| crystal | symmetry | method | remark | result |
|---|---|---|---|---|
| TiSnO4 (titanium tin oxide) | I-4m2, No. 119 | HSE06 | - | theoretical band gap 3.97 eV |
| RbNaZrSe3 | C2/c | r2SCAN+rVV10 | - | theoretical band gap 1.79 eV |
| B2SeS | P6_3mc, No. 186 | r2SCAN | - | theoretical least direct gap 3.22 eV |
| LiHCl2 | Fdd2, No. 43 | r2SCAN | - | density 1.64 g/cm³; energy above competing phases 62 meV/atom; cohesive energy 2.89 eV/atom |
| K3NaHfTe4 | Pnma | r2SCAN+rVV10 with independent particles and HSE06's gap, where absorption reaches 1 per μm | - | photon energy at which absorption reaches 1 per μm 3.07 eV |
| BaCaOsH6 | F-43m | r2SCAN | - | volume 12.7 Å³/atom |
| LiGaF4 | P2/c | r2SCAN | - | volume 10.3 Å³/atom |
| K2Ca3Si3O10 | P-1, No. 2 | r2SCAN | without LO-TO splitting | top optical phonon 1076 cm-1 |